Calculated properties

Within DFT (PBEsol), the neutral point defect P_Sb in ordered InP₀.₅Sb₀.₅ (space group R3m) (supercell of 28 atoms) (remark: doubtful) is found to have an average DOS within approximately ±0.4 eV of the Fermi level of 0.053 states/eV per atom.
TiWCP (space group P6̄m2) was studied in DFT (PBE), where its average DOS within approximately ±0.4 eV of the Fermi level equals 0.378 states/eV per atom.
The neutral point defect V_Ir in A15 Ti₃Ir (supercell of 32 atoms) was studied in DFT (PBE), where its average DOS within approximately ±0.4 eV of the Fermi level equals 1.373 states/eV per atom.
B1 ZrN was studied in rev-vdW-DF2, where its average DOS within approximately ±0.4 eV of the Fermi level equals 0.307 states/eV per atom.